Calculated properties

r²SCAN predicts that pyrite-type MgSe<sub>2</sub> has a formation enthalpy of -0.99 eV/atom.

r²SCAN+U predicts that ScV<sub>2</sub>O<sub>6</sub> (space group P-1) has a formation enthalpy of -2.81 eV/atom.

r²SCAN+rVV10 predicts that Sr2AsBr (space group R-3m, no. 166) has a formation enthalpy of -1.85 eV/atom.

r²SCAN+rVV10 predicts that RuMo<sub>2</sub>Se<sub>4</sub> (space group P1) has a formation enthalpy of -0.62 eV/atom.

r²SCAN+rVV10 gives Al2TeSe2 (space group I41md) a formation enthalpy of -0.85 eV/atom.

r²SCAN+U predicts that SrFeP<sub>2</sub>O<sub>7</sub> (space group P2<sub>1</sub>/c) has a formation enthalpy of -2.69 eV/atom.

r²SCAN+U gives V<sub>2</sub>SiO<sub>5</sub> (space group Fddd) a formation enthalpy of -2.75 eV/atom.

r²SCAN predicts that Co2Al3 (space group P-3m1) has a formation enthalpy of -0.35 eV/atom.

r²SCAN gives LiMnTiO4 (space group C2/c) a formation enthalpy of -2.67 eV/atom.

HSEsol gives Bi<sub>2</sub>Ge<sub>2</sub>Se<sub>5</sub> (space group P-3m1) a formation enthalpy of -0.29 eV/atom.

HSE06+D3 predicts that orthorhombic PdSe<sub>2</sub> has a formation enthalpy of -0.37 eV/atom.

HSE gives baddeleyite-type NbON a formation enthalpy of -1.84 eV/atom.

rev-vdW-DF2 gives AuAsS (space group P2<sub>1</sub>) a formation enthalpy of 0.07 eV/atom.

r²SCANh gives CaFeOSe (space group Pnma) a formation enthalpy of -1.95 eV/atom.

r²SCAN+U gives Cu3MgAs4O14 (space group P1) a formation enthalpy of -1.44 eV/atom.

r²SCAN predicts that Rb<sub>2</sub>WO<sub>4</sub> (space group C2/m) has a formation enthalpy of -2.36 eV/atom.

HSE predicts that Bi<sub>2</sub>Te<sub>4</sub>O<sub>11</sub> (space group C2/c) has a formation enthalpy of -1.03 eV/atom.

r²SCAN+rVV10 predicts that CaPdSn (space group Pnma) has a formation enthalpy of -0.85 eV/atom.

r²SCAN gives AgMg2AlSe4 (space group I-42m) a formation enthalpy of -1.11 eV/atom.

r²SCAN+U gives GaCrSbO<sub>6</sub> (space group P4<sub>2</sub>nm) a formation enthalpy of -1.93 eV/atom.

r²SCAN predicts that YScS<sub>2</sub> (space group R-3m) has a formation enthalpy of -2.18 eV/atom.

r²SCAN gives antiperovskite Yb<sub>3</sub>SnO (space group Pm-3m) a formation enthalpy of -1.78 eV/atom.

r²SCAN+rVV10 predicts that CdInAsS (space group R3m) has a formation enthalpy of -0.55 eV/atom.

r²SCAN gives Hf<sub>4</sub>C<sub>3</sub>Sb (space group P6<sub>3</sub>/mmc) a formation enthalpy of -0.96 eV/atom.

r²SCAN+rVV10 predicts that Ga<sub>4</sub>Sb<sub>3</sub>As (space group P-43m) has a formation enthalpy of -0.24 eV/atom.

r²SCAN gives Bi<sub>3</sub>Mo<sub>2</sub>SbO<sub>12</sub> (space group P1) a formation enthalpy of -1.73 eV/atom.

r²SCAN predicts that chalcopyrite AgGaS<sub>2</sub> has a formation enthalpy of -0.63 eV/atom. In experiments on it, the formation enthalpy is -302.8 kJ/mol (298 K, EMF).

r²SCAN predicts that BaAlO(BO<sub>3</sub>) (space group Cccm) has a formation enthalpy of -3.10 eV/atom.

r²SCAN+rVV10 gives MgZn<sub>4</sub>Te<sub>5</sub> (space group I-4) a formation enthalpy of -0.62 eV/atom.

r²SCAN+rVV10 predicts that rhombohedral LaAlO3 (space group R-3c) has a formation enthalpy of -3.69 eV/atom. Measurements on LaAlO3 (R-3c) find a formation enthalpy of -1801.6 kJ/mol (perovskite, 298 K).

r²SCAN predicts that Zr<sub>4</sub>Zn<sub>2</sub>N (space group Fd-3m) has a formation enthalpy of -0.79 eV/atom.

r²SCAN gives Sr<sub>4</sub>Nb<sub>2</sub>O<sub>9</sub> (space group P-3c1) a formation enthalpy of -3.15 eV/atom.